Calculations on SrMg2Bi2 in No. 139 (+2% (001) biaxial strain, out-of-plane dimension fixed) with SevenNet-l3i5+D3(BJ) (machine-learned potential) yield a strain energy E_s of 4.883 meV atom⁻¹ and an average in-plane normal stress (+ tensile, − compressive) of 1.223 GPa. Calculations on SbGaSO6 in No. 149 with r2SCAN0 yield a calculated direct band gap of 3.583 eV.